Crystal & Case & Functional & Remark & Estimated kinetic energy of outward center-of-mass motion of escaped HF for a recoil of 1.582 eV [eV] & Estimated kinetic energy of outward center-of-mass motion of escaped HF for a recoil of 1.734 eV [eV] & Estimated kinetic energy of outward center-of-mass motion of escaped HF for a recoil of 2.083 eV [eV] & Estimated kinetic energy of outward center-of-mass motion of escaped HF for a recoil of 2.406 eV [eV] \\
\hline
β-Si₃N₄(0001) with 6.0 NH₂ and 6.0 NH per nm², after adding 1.3 HF per nm² & recoil ejection of HF from the surface, 1.50 nm² cell at 0 K, HF (no covalent bonds to the surface, F 0.94 Å under the highest atom) kicked as a whole along the outward normal & r²SCAN molecular dynamics & not checked against measurements & 0.23 & 0.44 & 0.82 & 1.13 \\